Calculated properties

Task: estimate the rVV10 result for an Au_{Nb} center in 1T-NbS2 (1 of 9 replaced).
Answer: substitution energy 4.32 eV

Q: What does DFT (r2SCAN) give for a Pd_{Cu} center in CoAuCuSn3 [P-3m1] (1 of 6 replaced)?
A: The substitution energy is -0.92 eV.

Task: estimate the MACE-MPA-0 (machine-learned potential) result for a Pd_{Pt} center in PtNi3GeSi3 [R3] (1 of 4 replaced).
Answer: substitution energy 0.09 eV

Q: What does r2SCAN+SOC give for an In_{Mg} center in MgLa2Cu4Si3 [P-4m2] (1 of 4 replaced) (remark: doubtful: it includes the strain energy of another functional's geometry)?
A: The substitution energy is -0.37 eV.

Q: What does SevenNet-l3i5 (machine-learned potential) give for a Zr_{Nb} center (8-fold site) in Nb3Ru4In [R-3m] (1 of 12 replaced)?
A: The substitution energy is -0.83 eV.

Task: estimate the hybrid DFT (HSE06) result for a Sn_{As} center (5-fold site) in LaIrPdAs2 [P4/nmm] (1 of 16 replaced) (remark: doubtful: it includes the strain energy of another functional's geometry).
Answer: substitution energy 0.54 eV

Task: estimate the DFT (r2SCAN) result for a Hg_{Au} center in CaAu2In [Fm-3m] (1 of 16 replaced).
Answer: substitution energy 0.39 eV

Q: What does PET-OMat-S (machine-learned potential) give for a Se_{Sb} center in ThRhSb [F-43m] (1 of 8 replaced)?
A: The substitution energy is -0.12 eV.

Q: What does OFR2 give for a Zn_{Ga} center (site 2 of 2) in CaGa4O7 [C2/c] (1 of 8 replaced) (remark: doubtful: it includes the strain energy of another functional's geometry)?
A: The substitution energy is 3.25 eV.

Task: estimate the DFT-LDA result for a Bi_{Cu} center in CaCu2O3 [Pmmn] (1 of 16 replaced) (remark: doubtful: it includes the strain energy of another functional's geometry).
Answer: substitution energy 0.17 eV

Task: estimate the DFT (PBEsol) result for a Ge_{P} center (next to 6 Nb) in ordered Ta0.375Nb0.625As0.375P0.625 [P1] (1 of 10 replaced).
Answer: substitution energy 1.77 eV

Task: estimate the SevenNet-l3i5 (machine-learned potential) result for an Ag_{Au} center (site 1 of 2) in VAu3 [I4/mmm] (1 of 24 replaced) (remark: doubtful: it relaxed to a cell whose proportions differ from the given one's by over 8%).
Answer: substitution energy 0.09 eV

Task: estimate the hybrid DFT (HSE06) result for a Sn_{Zn} center in Sc2ZnAl3 [P63/mmc] (1 of 6 replaced).
Answer: substitution energy 0.23 eV

Task: estimate the MACE-MPA-0 (machine-learned potential) result for a Ti_{Cr} center in CrPd9Ag2 [P4/mmm] (1 of 4 replaced) (remark: not the ground state).
Answer: substitution energy -2.39 eV

Task: estimate the PET-OMat-S (machine-learned potential) result for a Ba_{Ca} center in CaTaAs2 [R-3m] (1 of 7 replaced).
Answer: substitution energy 0.83 eV

Task: estimate the DFT-LDA result for Ga substituting for Zn (next to 4 Ta and 8 Zn) in TaZn3 [P4/mmm] (1 in 24) (remark: doubtful: it includes the strain energy of another functional's geometry).
Answer: substitution energy 0.25 eV